Within r2SCAN meta-GGA, CaAu2Al2 intermetallic (I4/mmm) is found to have an intraband plasma frequency of 6.12 eV, a Fermi velocity vF (rms) of 7.86 ×10⁵ m/s, a λ × ρ0 of 10.9 ×10⁻¹⁶ Ω m², a smallest principal plasma frequency of 5.20 eV, a maximum plasma frequency of 6.53 eV and a ρλ product along the best axis of 9.58 ×10⁻¹⁶ Ω m².